With r2SCAN+rVV10//rev-vdW-DF2, we obtain for RhCl(CO)2 on the (211) surface of rhodium precovered with 7.5 CO species per nm² (surface cell area 1.07 nm²) (remark: the same calculation in rev-vdW-DF2 missed its lab check on clean surfaces; an adsorbed state may be short-lived; it may split as it lands; the slab's lower magnetic state isn't used) a shift in adsorption energy vs. the clean surface (positive if weaker) of 0.93 eV.
With RPBE//rev-vdW-DF2, we obtain for atomic H adsorbed on Co/Si-terminated CoSi(100) precovered with 1.9 (EtCp) per nm² (surface cell area 1.56 nm²) (remark: the same calculation in rev-vdW-DF2 missed its lab check on clean surfaces; the clean surface's cell may differ in width) a shift in adsorption energy vs. the clean surface (positive if weaker) of 0.03 eV.
Calculations on atomic Si adsorbed on Ni-terminated δ-Ni2Si(100) (axes b < a < c) precovered with 13.4 Si per nm² (1.05 nm² cell) with optB88-vdW//rev-vdW-DF2 (remark: the same calculation in rev-vdW-DF2 missed its lab check on clean surfaces; the surface itself rearranges) yield a shift in adsorption energy vs. the clean surface (positive if weaker) of 0.42 eV.
Calculations on SiH2I2 on PF3-covered, Si-terminated Mo3Si(110) (PF3 coverage 3.7 nm⁻²) (surface cell area 1.35 nm²) with rev-vdW-DF2 (remark: this method missed its lab check on clean surfaces; the layer rearranges into a higher form than its reference, and a lower one may exist; an adsorbed state may be short-lived; it may split as it lands) yield a shift in adsorption energy vs. the clean surface (positive if weaker) of 0.90 eV.
Calculations on SiH2Cl2 adsorbed on Ru/Si-terminated CsCl-type RuSi(110) precovered with 3.1 PF3 per nm² (surface cell area 0.97 nm²) with RPBE//rev-vdW-DF2 (remark: the same calculation in rev-vdW-DF2 missed its lab check on clean surfaces; it may split as it lands; an adsorbed state may be short-lived) yield a shift in adsorption energy vs. the clean surface (positive if weaker) of 0.85 eV.
Calculations on CH2OH(ads) on Ru(10-15) at a preadsorbed dmpd coverage of 1.2 nm⁻² (1.69 nm² cell, dmpd: 2,4-dimethylpentadienyl) with r2SCAN+rVV10//rev-vdW-DF2 (remark: the same calculation in rev-vdW-DF2 missed its lab check on clean surfaces; the clean surface's cell may differ in width) yield a shift in adsorption energy vs. the clean surface (positive if weaker) of 0.24 eV.
Calculations on Ru(dmbd)(CO)3 adsorbed on Al-terminated RuAl(100) precovered with 6.2 CH3 per nm² (1.61 nm² cell, dmbd: 2,3-dimethylbutadiene) with rev-vdW-DF2 (remark: this method missed its lab check on clean surfaces; it binds differently on the clean surface) yield a shift in adsorption energy vs. the clean surface (positive if weaker) of 0.64 eV.
With optB88-vdW//rev-vdW-DF2, we obtain for CH2OH on EtCp-precovered Ir(211) (1.6 EtCp/nm²) (surface cell area 1.82 nm²) (remark: the same calculation in rev-vdW-DF2 missed its lab check on clean surfaces; an adsorbed state may be short-lived; the clean surface's cell may differ in width) a shift in adsorption energy vs. the clean surface (positive if weaker) of 0.18 eV.